Formula & Symmetry & System & Theory & Result \\
\hline
Pb2SnGeS4 & Pm & - & r2SCAN+rVV10 & harmonic average of the effective mass of holes over crystal directions 0.470 m_e \\
Ba2TiNbO6 & P4/mmm & neutral H(i) defect, 30-atom simulation cell & r²SCAN & largest displacement magnitude among host-lattice atoms 0.144 Å \\
GaAl5P6 & Pm & neutral V(P) defect (site 6 of 6), 24-atom simulation cell & r²SCAN & calculated widest band gap in the vicinity of the Fermi level 0.782 eV; calculated E_gap (HOMO-LUMO) 0.000 eV \\
ordered Mg0.5Cd0.5Ag & Fm-3m & neutral Mg(Cd) defect, 32-atom simulation cell & PBE & electronic density of states near the Fermi level (within about 0.4 eV) 0.279 states/eV per atom \\